Simulation summary

r2SCAN+rVV10 gives the band of the skeletal bend at C bonded to three C and N (mixed with the rock of CH3 bonded to C; the highest in wavenumber of 3 such; one mode per cell) at the reacting site before the step O-SiH2(NHtBu)* + H2O → O-SiH2(OH)* + tBuNH2 (earlier: SiH2(NHtBu)2 binds at O-H and loses NHtBu as tBuNH2) on amorphous InGaZnO4 with 6.9 OH per nm² (1.2 nm² cell) (remark: such values missed their lab check in r2SCAN+rVV10; one small patch, and a learned potential made the glass) a band position (harmonic approximation) of 462 cm-1 and a harmonic frequency of the deuterated isotopologue (D replacing H) of 390 cm-1. HSE06 predicts that interstitial O near the interface of amorphous HfO2 on amorphous InGaZnO4 (6.9 Å into the amorphous InGaZnO4 from interface 2, bonded to 1 In + 1 O + 1 Zn at charge 0, bonded to 1 Ga + 3 Zn at charge -2) (remark: one site in one model; a metastable level; the glass itself may hold the carrier; includes a wider rearrangement of the stack; the defect moves or rebonds away from this site; not converged with the cell's size; its depth differs with its charge; this method missed its lab check) has a defect level (-1/-2) above E$_{V}$ of a-InGaZnO$_{4}$ of 0.93 eV, a depth of the (-1/-2) defect level below the conduction band edge of amorphous InGaZnO$_{4}$ of 1.69 eV, a defect level (-1/-2) above E$_{V}$ of a-HfO$_{2}$ of 0.37 eV and a depth of the (-1/-2) defect level below the conduction band edge of amorphous HfO$_{2}$ of 5.19 eV. transition-state theory on r2SCAN+rVV10 with RPBE's prefactor predicts that a lone Cu adatom at a step of Ni(100) whose edge runs along a close-packed row (remark: this method missed its lab check on barriers) has a terrace site-to-site jump frequency per path at 25 °C of 470 s⁻¹, a terrace site-to-site jump frequency per path at 100 °C of 44000 s⁻¹, a terrace site-to-site jump frequency per path at 250 °C of 7.8e+06 s⁻¹ and a terrace site-to-site jump frequency per path at 400 °C of 1.4e+08 s⁻¹. ωB97M(2) with measured sublimation enthalpies and rev-vdW-DF2's formation energy of the solid predicts that the reaction of 5 Ti(N(CH$_{3}$)$_{2}$)4 with 6 SiH$_{3}$Cl, both gaseous, to give solid Ti$_{5}$Si$_{3}$ plus 3 SiH$_{2}$Cl$_{2}$, 20 CH$_{3}$NCH$_{2}$ and 16 H$_{2}$ in the gas phase (remark: the same calculation in ωB97M-V missed its lab check) has a change in enthalpy on reaction, ΔH, at 298 K of 21.91 eV. r2SCAN on r2SCAN+rVV10 geometries predicts that a C atom (bonded to H and 2 C; one of 2 alike) of intact adsorbed (1,3-cyclohexadiene)(methylcyclopentadienyl)iridium on p(2×2)-O/Ir(111) (0.25 ML, fcc hollow) (at a coverage of 0.98/nm²) (remark: partly dissociated, with a bond stretched by over 18%; a bond of the surface opens) has a C Bader charge (ground state) of -0.02 e, a final-state partial charge on C from Bader analysis, including the charge of the core hole of -1.25 e and a number of electrons gained by the adsorbate on core-hole formation from Bader analysis, which overestimates the charge transfer of 0.79. HSE06-D3(BJ)//r2SCAN+rVV10 predicts that the reaction Zr* + 4 F* + H2(g) → Zr vacancy + ZrHF3(g) + HF(g) at a top Zr atom (originally bonded to 6 F) on amorphous ZrF$_{4}$ (1.39 nm² surface cell) (remark: r2SCAN+rVV10 missed its lab check on which materials etch; one site of one small amorphous model) has an overall ΔE per removed atom of 4.79 eV. r²SCAN gives the complex formed by chlorine on the carbon site and gallium on the silicon site in 4H-SiC (P6$_{3}$mc, #186) (4H host, complex of charge -2 spanning the C site (4 Si atoms 1.88–1.90 Å away) and the Si site (4 C atoms 1.88–1.89 Å away)) (remark: such values missed their lab check) a C 1s binding-energy shift from the defect-free crystal in the initial-state approximation (average of 3 atoms 2.4 Å from the defect center) of -0.75 eV, a C 1s XPS binding energy shift from the pristine host (initial-state approximation, one atom 3.3 Å away from the defect center) of -0.23 eV, an initial-state C 1s core-level binding-energy shift relative to the perfect crystal (single atom 3.8 Å from the defect center, lower value of the 2 inequivalent sites at that distance) of -0.69 eV, an initial-state chemical shift of the carbon 1s binding energy, referenced to the perfect lattice, for the atom with the higher value of 2 distinct kinds lying 3.8 Å from the centre of the defect of -0.63 eV, an initial-state C 1s core-level binding-energy shift relative to the perfect crystal (single atom 4.0 Å from the defect center, lower value of the 2 inequivalent sites at that distance) of -0.61 eV and an initial-state chemical shift of the carbon 1s binding energy, referenced to the perfect lattice, for the atom with the higher value of 2 distinct kinds lying 4.0 Å from the centre of the defect of -0.25 eV. RPBE//rev-vdW-DF2 predicts that the reaction Ni(iPr-dad)2* → Ni(iPr-dad)* + iPr-dad* on Al/Ni-terminated NiAl(110) precovered with 21.9 Ni per nm² (1.64 nm² cell, iPr-dad: 1,4-diisopropyl-1,4-diazabutadiene) (remark: the barrier may be far too high, as the path may not begin at the reactant's lowest pose; may include the slab's own magnetism; the program warned about an electronic state; DFT didn't follow the whole path; it binds differently on the clean surface; the clean surface's value is doubtful) has a ΔΔE_TS (covered − clean, each vs. gas phase) of -0.43 eV. rev-vdW-DF2 predicts that the band of the bend of OH bonded to Si (mixed with the Si-O stretch of OH bonded to Si; motion of the slab's own bonds; one mode per cell) at the reacting site before the step O-H* + Ir(EtCp)(cod) → O-Ir(cod)* + EtCpH (cod = 1,5-cyclooctadiene) on SiO$_{2}$(101) (α-cristobalite, 4.9 single silanols/nm²) (cell area 1.6 nm²) (remark: not checked against measurements) has an out-of-plane IR intensity per cell of 11 km/mol. r²SCAN predicts that a Zn atom (bonded to 5 O at 2.01 to 2.34 Å) in amorphous Ga-Zn oxide (Ga:Zn = 1:5) (defect-free, quenched sample 5) (remark: such values missed their lab check; a learned potential made the glass; the sign means little, as η is near 1) has a C_Q(⁶⁷Zn) of 13.0 MHz and a quadrupolar asymmetry parameter η$_{Q}$ of 0.92. r2SCAN on r2SCAN+rVV10 geometries predicts that an N atom (in a molecule with no bond to the surface; bonded to 2 C and Si) of intact adsorbed SiH3(NiPr2) on pristine rhodium (111) substrate (at a coverage of 1.01/nm²) (remark: at best metastable, as a reacted form is lower; the hole is probably overscreened in this small cell) has a final-state partial charge on N from Bader analysis, including the charge of the core hole of -1.35 e and a number of electrons gained by the adsorbate on core-hole formation from Bader analysis, which overestimates the charge transfer of 0.33. r²SCAN predicts that the 13 O atoms (those within 4 Å of the defect) at an O vacancy (charge 0; the missing O was bonded to 2 In and 1 Ga; nearest metals Ga at 1.6 Å, In at 2.0 Å, In at 2.6 Å, In at 3.1 Å and In at 3.4 Å) in indium gallium oxide (amorphous, 2 In per 1 Ga) (remark: not checked against measurements; a learned potential made the glass) has a site-averaged initial-state O 1s CLBE shift relative to the same sites without the defect of 0.06 eV. r2SCAN+rVV10 gives the reaction H2O → OH* + H* (dissociative adsorption) on bare Cu(110) (1.08 nm² cell) a transition-state Bader charge of the reacting O atom of -1.15 e and a transition-state Bader charge of the reacting H atom of 0.12 e. PBEsol ΔSCF on r2SCAN+rVV10 geometries gives an N atom (in C9H24N3Zr; bonded to 2 C and Zr; one of 2 alike) of reacted Zr(NEtMe)4 (split into C9H24N3Zr (on Mo and O) and C3H8N (on Mo)) on Mo(110), with half a layer of O in threefold hollows (2×1) (coverage 0.55 per nm²) (remark: its lab check passed, but had no case like this; other products may be lower) a N 1s core-level binding energy relative to E$_{F}$ (calibrated against one experimental peak) of 397.75 eV. r²SCAN predicts that Cd migration by the vacancy mechanism in OsAl (Pm-3m) (on Os's site, paired with a vacancy of Os) (remark: not checked against measurements; an upper bound; activation energies built on it missed their lab check) has a migration energy for three-dimensional diffusion of 3.08 eV and an energy of the highest solute–vacancy exchange transition state above the lowest-energy solute–vacancy pair of 1.85 eV. ωB97M-V/C-PCM//B3LYP-D4 gives the cleavage of the Hf–O bond by aqueous HF$_{2}$⁻ in the Hf(OH)F$_{2}$-OHf(OH)$_{3}$ cluster model of HfO$_{2}$ (with 3 extra explicit water molecules and 1 M etchant, route where the new group first attaches to the metal) (remark: this method missed its lab check; the change with temperature is unreliable; the metal has fewer neighbors than in many solids, so may react far more easily than its film; the metal may hold too few waters; ωB97M-V's barriers on metals are below measured ones; forms with a further bridge, which can be much lower, were left out) a log10 k (Eyring, per bond, k in s⁻¹, 80 °C, 1 M etchant) of 3.9.